DFT results

With r²SCAN, we obtain for a tetragonal BaAu2O2(100) slab in I41/amd a surface energy of 0.64 J/m².
Calculations on orthorhombic Hf6CrMn3Ga2N2 in Ima2 with r²SCAN yield a net magnetic moment of 0.00 μB per atom.
With r²SCAN, we obtain for triclinic Mn6UO12 in P-1 a bulk modulus of 118 GPa.
With r²SCAN, we obtain for tetragonal NbZnAlSi in P4/nmm a formation energy of -0.32 eV per atom.